Simulation summary

Formula & Space group & System & Method & Result \\
\hline
Pb3O4 & Pbam, No. 55 & uniaxial strain ε = +3% along [010] & r2SCAN & longest distance from O to its first shell of neighbours 2.560 Å; mean transverse strain -0.557 % \\
SrO2 & Cmcm, No. 63 & uniaxial strain ε = -3% along [100] & r2SCAN & longest distance from O to its first shell of neighbours 1.498 Å; mean transverse strain 1.074 % \\
Rh2O3(II)-type In2O3 & - & +3% isotropic strain within the (001) plane & r2SCAN & longest distance from O to its first shell of neighbours 2.365 Å; strain normal to the (001) plane -2.563 % \\
m-HfO2 & - & at p = 4 GPa & r2SCAN & longest distance from O to its first shell of neighbours 2.223 Å; change in volume -2.179 % \\
Y2AlInO6 & Cm & -3% biaxial strain in the (100) plane & HSE06 & longest distance from O to its first shell of neighbours 2.338 Å; strain normal to the (100) plane 3.003 % \\
BiO2 & C2/c & +3% uniaxial strain along [001] & r2SCAN & longest distance from O to its first shell of neighbours 2.340 Å; mean transverse strain -0.217 % \\
C2H2O4 & P21/c, No. 14 & at p = 3 GPa & r2SCAN+D3(BJ) & longest distance from O to its first shell of neighbours 1.223 Å; change in volume -10.35 % \\
YSc5WO12 & P1 & - & r2SCAN & longest distance from O to its first shell of neighbours 2.315 Å \\
BiCuO4 & Cmmm, No. 65 & - & r2SCAN & longest distance from O to its first shell of neighbours 2.357 Å \\
Nb2MoO8 & P1, No. 1 & +0.8% isotropic strain within the (001) plane & r2SCAN & longest distance from O to its first shell of neighbours 2.165 Å; strain normal to the (001) plane -0.561 % \\
CaAlGa3O7 & P1, No. 1 & uniaxial strain ε = +1% along [010] & HSE06 & longest distance from O to its first shell of neighbours 1.888 Å; mean transverse strain -0.375 % \\
Ba2CuO3 & Immm, No. 71 & -1.5% isotropic strain within the (001) plane & r2SCAN & longest distance from O to its first shell of neighbours 2.028 Å; strain normal to the (001) plane 1.205 % \\